* GaIn2N3 (P-3m1), ε_biax = +2.25% in the (10-10) plane, all other strains zero: GFN1-xTB (tight binding) (remark: without LO-TO splitting) highest-frequency Γ mode without LO–TO splitting 327 cm⁻¹